Computed values

With r2SCAN+rVV10, we obtain for monoclinic Be1 Br3 Cs1 (C2/m) a CBM effective mass of 0.35 mₑ.
With DFT-r2SCAN, we obtain for rhombohedral Au1 Ca1 Pd2 (R-3m) an ε″ (interband, 3 eV) of 9.5 and an ε″ (interband, 5 eV) of 4.7.
With DFT-r2SCAN, we obtain for Mg2AgAl (Cmcm) a perceptual lightness L* of 91, an a* of 0.00, a b* value of -1 and a C*ab of 1.
With r2SCAN+rVV10, we obtain for monoclinic Br6 Cu1 Pd1 (C2/m) an atomic volume of 27.1 Å3/atom.